KHgRu2O8 (P-1) was studied in r2SCAN meta-GGA, where its net moment equals 0.0 μB per atom.
Ti2VAuN (P4/mmm) was studied in r2SCAN meta-GGA, where its nearest neighbours (V–N) equals 2.00 Å, its nearest neighbours (Ti–N) equals 2.06 Å and its nearest neighbours (Ti–Au) equals 2.87 Å.
Within r2SCAN+rVV10 shifted to the HSE06 gap, C13H11BrO2 (P21) is found to have a refractive index at 589 nm (along b) of 1.60, a refractive index at 589 nm (at 14° from a) of 1.92 and a refractive index at 589 nm (at 17° from c) of 2.34.
Within r2SCAN+rVV10 shifted to the HSE06 gap, ZnPaCl6 (C2/m) is found to have a refractive index at 589 nm (along b) of 1.80, a refractive index at 589 nm (at 39° from c) of 1.86 and a refractive index at 589 nm (at 22° from a) of 1.87.
Within r2SCAN meta-GGA, Sc4SiPSe2 (P2/m) is found to have a mean interband ε2 from 800 to 2500 nm of 5.4.
BaAu2ZnGa (I-4m2) was studied in r2SCAN meta-GGA, where its colour CIELAB (L*) equals 84, its colour CIELAB (a*) equals 2, its colour CIELAB (b*) equals -1 and its colour CIELAB (C*) equals 2.
Within r2SCAN+rVV10, GaGeSb (P-3m1) is found to have an energy of formation of -0.1 eV per atom.
MgPtAu4 (C2/c) was studied in r2SCAN meta-GGA, where its interband ε2 (3 eV) equals 9.7 and its interband ε2 (5 eV) equals 5.6.
SrZrSe3 (Pnma) was studied in r2SCAN+rVV10, where its hole mass (along a) equals 0.29 m_e, its hole mass (along b) equals 0.42 m_e and its hole mass (along c) equals 1.3 m_e.
Within r2SCAN+rVV10, C10H8N6O4Tl2 (P21/c) is found to have an elastic constant (C11) of 23.6 GPa, an elastic constant (C12) of 22.5 GPa, an elastic constant (C13) of 23.3 GPa, an elastic constant (C22) of 40.6 GPa, an elastic constant (C23) of 20.5 GPa and an elastic constant (C33) of 35.3 GPa.
Within r2SCAN meta-GGA, Sr2Ga2Al3 (C2/m) is found to have a reflectance (450 nm) of 55 %, a reflectance (550 nm) of 53 %, a reflectance (633 nm) of 52 % and a reflectance (650 nm) of 52 %.
Y3CuSe6 (P21/m) was studied in r2SCAN meta-GGA, where its mean Bader basin volume (Y) equals 15.1 Å³, its mean Bader basin volume (Cu) equals 13.6 Å³ and its mean Bader basin volume (Se) equals 28.9 Å³.
Within r2SCAN + spin-orbit coupling, TlMgBr2Cl (P4/mmm) is found to have a valence spin splitting of 0.00 meV, a valence spin splitting coefficient α of 0.00 eV Å, a conduction spin splitting of 0.00 meV and a conduction spin splitting coefficient α of 0.00 eV Å.
Within r2SCAN meta-GGA, TiRhPdIn (I-4m2) is found to have a volume of 16 Å³ per atom.
CeYBr5 (P21/m) was studied in r2SCAN+rVV10, where its magnetisation equals 0.11 T.
TlSbO3 (P6322) was studied in r2SCAN+rVV10, where its energy of formation equals -1.4 eV per atom.
Mg2InVN4 (Pmn21) was studied in HSE06 hybrid DFT, where its calculated band gap equals 3.5 eV.
FrCaI3 (P63/mmc) was studied in r2SCAN+rVV10, where its electron density of states mass equals 0.77 m_e, its effective density of conduction states at 300 K equals 1.7e+19 per cm³, its distance to the next conduction band equals 0.61 eV, its hole mass equals 1.2 m_e, its hole density of states mass equals 1.3 m_e and its effective density of valence states at 300 K equals 3.7e+19 per cm³.
CoRh2IrO8 (P2/m) was studied in r2SCAN+U, where its mean Bader basin volume (Co) equals 7.3 Å³, its mean Bader basin volume (Rh) equals 10.6 Å³, its mean Bader basin volume (Ir) equals 11.2 Å³ and its mean Bader basin volume (O) equals 10.1 Å³.
Within r2SCAN meta-GGA, Ni5CuAl6 (Cmmm) is found to have a states at the Fermi level per eV per atom of its element (Ni 3d) of 0.40, a states at the Fermi level per eV per atom of its element (Cu 3d) of 0.072 and a states at the Fermi level per eV per atom of its element (Al 3p) of 0.22.
Pd12Ga3Sn (P4/mmm) was studied in r2SCAN meta-GGA, where its electrons per atom (filled shells, Sn 5s) equals 1.4, its band centre from the Fermi level (filled shells, Sn 5s) equals -7.59 eV, its electrons per atom (filled shells, Sn 5p) equals 2.4 and its band centre from the Fermi level (filled shells, Sn 5p) equals -4.24 eV.
Li4Re3O8 (R-3m) was studied in r2SCAN meta-GGA, where its mean Bader basin volume (Li) equals 3.0 Å³, its mean Bader basin volume (Re) equals 10.6 Å³ and its mean Bader basin volume (O) equals 13.2 Å³.
Within r2SCAN shifted to the HSE06 gap, LiV3O8 (P21/m) is found to have a refractive index at long wavelengths of 2.31, an electronic permittivity of 5.32, a refractive index at 589 nm of 2.43, a birefringence at long wavelengths of 0.283, a birefringence at 589 nm of 0.342 and a Abbe number of 13.
CsFeP2S7 (C2) was studied in r2SCAN+rVV10, where its net moment equals 0.0 μB per atom.
CaAuInGa (C2/m) was studied in r2SCAN meta-GGA, where its colour CIELAB (L*) equals 80, its colour CIELAB (a*) equals 2, its colour CIELAB (b*) equals -4 and its colour CIELAB (C*) equals 5.
Within r2SCAN meta-GGA, Ce2H2TeSe (P-3m1) is found to have a field gradient Vzz (Se) of 2.58 ×10²¹ V/m² and a field gradient's asymmetry (Se) of 0.00.
Within r2SCAN meta-GGA, TiTaCo2Ir2Zn2 (P-4m2) is found to have a calculated band gap of 0.0 eV.
Within r2SCAN+rVV10, Rb2SnBr2Cl2 (I4/mmm) is found to have an electrons per atom (filled shells, Rb 4p) of 6.0, a band centre from the valence band top (filled shells, Rb 4p) of -11.64 eV, an electrons per atom (filled shells, Sn 5s) of 1.9, a band centre from the valence band top (filled shells, Sn 5s) of -5.76 eV, an electrons per atom (filled shells, Sn 5p) of 1.5 and an electrons per atom (filled shells, Br 4p) of 5.6.
Within r2SCAN meta-GGA, Sc2Pd3Si5 (Ibam) is found to have a nearest neighbours (Pd–Si) of 2.30 Å and a nearest neighbours (Sc–Si) of 2.94 Å.
CuSnBr3 (C2/m) was studied in r2SCAN+rVV10, where its nearest neighbours (Cu–Br) equals 2.45 Å and its nearest neighbours (Sn–Br) equals 2.84 Å.
Within r2SCAN+rVV10 shifted to the HSE06 gap, C6H12F6O8S4Sr (C2/c) is found to have a refractive index at 589 nm (nearly perpendicular to the ab plane) of 1.56, a refractive index at 589 nm (along b) of 1.57 and a refractive index at 589 nm (at 5° from a) of 1.60.
Within r2SCAN meta-GGA, BaPd3Ga2 (P6/mmm) is found to have a resistivity times mean free path along worst axis of 59.9 ×10⁻¹⁶ Ω m².